r²SCAN+rVV10 gives orthorhombic ordered GeTe0.75S0.25 in Pmn21 a magnetic moment of 0.00 Bohr magnetons per atom. HSE predicts that tetragonal AlCd2AgTe4 in I-42m has a magnetic moment of 0.00 Bohr magnetons per atom. Boltzmann equation in r²SCAN, with Sb's mass set to 23 predicts that ilmenite NaSbO3 in R-3 (temperature: 300, mass of: Sb, mass: 23.0) has an off-diagonal share of the phonon thermal conductivity at 300 K from r2SCAN Boltzmann transport with one atomic species assigned a different mass of 3.68 %, a relative weight of four-phonon processes in the scattering of heat-conducting phonons at 300 K after changing the mass of one atomic species (r2SCAN Boltzmann transport) of 8.5 %, a phonon MFP at 50% κL accumulation at 300 K from the r2SCAN BTE with the atomic mass of one element modified of 24.5 nm, a κL along a at 300 K (BTE, r2SCAN, one element's mass modified) of 11.98 W/(m K), a r2SCAN lattice thermal conductivity κ_lat in the b direction at 300 K from the Boltzmann transport equation with one element's mass altered of 11.98 W/(m K) and a lattice thermal conductivity along the c axis at 300 K (BTE, r2SCAN, one element's mass modified) of 3.82 W/(m K). r²SCAN gives monoclinic MoTi5N6 in C2/m a modulus of rigidity of 180 GPa and an E-modulus of 451 GPa.